* adsorbate-free W(110), surface W atom (bonded to 10 W, and to S of the adsorbate; level with the adsorbate-free surface's top heavy atom; one of 2 alike) beside reacted SF6 (split into FS (on W) and 5 × F (on W)), coverage = 0.88/nm2: r2SCAN on r2SCAN+rVV10 geometries (remark: other products may be lower) Bader charge on W in the ground state 0.24 e, Bader charge of W with the core hole (hole charge included) -0.35 e